{"compound": "CdZn2STe2 (11-20) surface", "space_group": "P3m1", "system": "6.4 Å slab", "method": "r2SCAN", "VBM depth below vacuum [eV]": 5.7}
{"compound": "K4CdBi2 (11-20) surface", "space_group": "R-3m", "system": "9.1 Å slab", "method": "PBEsol", "VBM depth below vacuum [eV]": 3.1}
{"compound": "GeP", "space_group": "R3m", "system": "sheet, 4 layers", "method": "BEEF-vdW", "remark": "doubtful", "VBM depth below vacuum [eV]": 5.1}
{"compound": "Hg2SiTe4 (101) surface", "space_group": "I-42m", "system": "16.7 Å slab", "method": "HISS", "VBM depth below vacuum [eV]": 5.9}
{"compound": "YAgS2 (001) surface", "space_group": "C2/m", "system": "12.2 Å slab", "method": "PBEsol", "VBM depth below vacuum [eV]": 5.4}
{"compound": "Na2PdH6 (111) surface", "space_group": "Fm-3m", "system": "8.3 Å slab", "method": "r2SCAN+rVV10", "VBM depth below vacuum [eV]": 5.9}
{"compound": "GaSF", "space_group": "P3m1", "system": "sheet, 1 layer", "method": "HSE06+D3(BJ)", "remark": "doubtful", "VBM depth below vacuum [eV]": 7.8}
{"compound": "Cs2PuO2Cl4", "space_group": "C2/m", "system": "(001) surface, 5.9 Å film", "method": "HSEsol", "VBM depth below vacuum [eV]": 7.7}
{"compound": "Sb6Se4Te5", "space_group": "C2/m", "system": "2D form, 1 layer thick", "method": "r2SCAN+D3(BJ)", "VBM depth below vacuum [eV]": 5.0}
{"compound": "Sr2OTe (110) surface", "space_group": "Cmcm", "system": "8.1 Å slab", "method": "PBEsol", "VBM depth below vacuum [eV]": 4.2}
{"compound": "HfO2 (110) surface", "space_group": "Pca2_1", "system": "10.9 Å slab", "method": "LDA", "VBM depth below vacuum [eV]": 5.9}
{"compound": "LiVSi2O6 clinopyroxene (001) surface", "space_group": "C2/c", "system": "7.4 Å slab", "method": "HSE06", "VBM depth below vacuum [eV]": 6.4}